Q: What does r2SCAN+rVV10 give for K2FeInO4 in I-4?
A: The formation energy is -1.75 eV/atom.